DFT results

Compound, Symmetry, Case, Functional, Remark, Result, experiment
MgPbO2I2, Pmm2, -, r2SCAN+rVV10, -, density of states within about 0.2 eV of the Fermi level 0.444 states/eV per atom, -
AuCu3-type LaPb3, -, -1% isotropic strain within the (001) plane, DFT (PBEsol), -, "density of states within about 0.2 eV of the Fermi level 0.654 states/eV per atom; energy relative to the unstrained cell 1.077 meV/atom; mean in-plane stress, positive in tension -0.564 GPa", -
VFe2Al, Fm-3m, -, WC, -, density of states within about 0.2 eV of the Fermi level 0.102 states/eV per atom, -
MnCoPtPd, Pmmm, -, DFT (PBEsol), doubtful, density of states within about 0.2 eV of the Fermi level 1.182 states/eV per atom, -
fcc silver, -, -, r2SCAN meta-GGA, -, density of states within about 0.2 eV of the Fermi level 0.258 states/eV per atom; mean Fermi velocity 14.71 10⁵ m/s; shear modulus (Hill average) 30.09 GPa; Young's modulus (Hill average) 82.38 GPa; elastic constant C11 126.0 GPa; elastic constant C12 94.13 GPa, "shear modulus = 28 GPa (fcc), Young's modulus = 80 GPa (fcc, 293 K), C11 = 124 GPa (fcc, 298 K), C12 = 90 GPa (fcc, single crystal)"
Ir2PtNiSi4, Pm, -1.2% uniaxial strain along [100], RPBE, -, density of states within about 0.2 eV of the Fermi level 0.219 states/eV per atom, -
Bi2RuFeO6, R3, -, DFT (PBEsol), -, density of states within about 0.2 eV of the Fermi level 0.674 states/eV per atom; largest spin moment on one atom 3.598 μB, -
Pb2Si3C3Sn2, R3m, -, DFT-LDA, -, density of states within about 0.2 eV of the Fermi level 0.227 states/eV per atom, -
Ge2Al2Te5, P-3m1, -1.2% biaxial strain in the (0001) plane, PW91, doubtful, density of states within about 0.2 eV of the Fermi level 0.141 states/eV per atom, -
HfPbCSn, P3m1, using the GePbCSn cell parameters, DFT (PBE), -, density of states within about 0.2 eV of the Fermi level 0.533 states/eV per atom, -
Ta2Nb2AsP3, Pmm2, -1.2% uniaxial strain along [100], r2SCAN meta-GGA, "doubtful: the k-mesh, or the interpolation on it, may be too coarse", density of states within about 0.2 eV of the Fermi level 0.105 states/eV per atom, -
AgCuGa, I4mm, -, DFT (PBE), -, density of states within about 0.2 eV of the Fermi level 0.254 states/eV per atom; mean Fermi velocity 11.02 10⁵ m/s, -
TiCoPtAl, Pmmm, -1.6% isotropic strain within the (001) plane, DFT (PBE), -, "density of states within about 0.2 eV of the Fermi level 0.750 states/eV per atom; mean Fermi velocity 3.116 10⁵ m/s; spin polarisation near the Fermi level 22.95 %; largest spin moment on one atom 0.861 μB; energy relative to the unstrained cell 7.441 meV/atom; mean in-plane stress, positive in tension -4.901 GPa", -
GaAl2, P-3m1, -, WC, "doubtful: the k-mesh, or the interpolation on it, may be too coarse", density of states within about 0.2 eV of the Fermi level 0.387 states/eV per atom, -
FePt4Co3, P-4m2, +1.5% biaxial strain in the (001) plane, DFT (PBEsol), -, "density of states within about 0.2 eV of the Fermi level 1.145 states/eV per atom; spin polarisation near the Fermi level -47.52 %; largest spin moment on one atom 2.769 μB; energy relative to the unstrained cell 5.797 meV/atom; mean in-plane stress, positive in tension 4.413 GPa", -
V2TiC3, P-3m1, -, WC, -, density of states within about 0.2 eV of the Fermi level 0.444 states/eV per atom, -